- Ag1 Au1 Ca1 (No. 12): DFT-r2SCAN resistivity times mean free path along worst axis 23.2 ×10⁻¹⁶ Ω m²
- Mn3O4F2 (Cm): r2SCAN+U electron density of states mass 4.9 m_e, effective density of conduction states at 300 K 2.8e+20 per cm³, distance to the next conduction band of its spin 0.25 eV, hole mass 6.4 m_e, hole density of states mass 9.6 m_e, effective density of valence states at 300 K 7.5e+20 per cm³
- Al6 Sc5 Ti1 (No. 71): DFT-r2SCAN log moment slope with log volume 3.72, hydrostatic bulk modulus 85.3 GPa
- Ag1 Ni8 Y3 (No. 160): DFT-r2SCAN plasma frequency 2.72 eV, rms Fermi velocity 2.51 ×10⁵ m/s, resistivity times mean free path 18.3 ×10⁻¹⁶ Ω m², lowest plasma frequency 2.62 eV, highest plasma frequency 2.77 eV, resistivity times mean free path along best axis 17.6 ×10⁻¹⁶ Ω m²
- Ni1 Pr1 Zn1 (No. 189): DFT-r2SCAN formation energy -0.3 eV per atom
- Au1 O6 Sb1 Te1 (No. 163): DFT-r2SCAN mean Bader charge (Au) 0.74 e, mean Bader charge (Sb) 3.00 e, mean Bader charge (Te) 3.31 e, mean Bader charge (O) -1.18 e
- Ba1 Cu1 O6 Se2 (No. 15): DFT-r2SCAN largest spin moment within a sphere 0.66 μB, best other order less best altermagnet -8.4 meV per magnetic atom
- Cs2CoNbS4 (P-1): r2SCAN+rVV10 magnetisation 0.097 T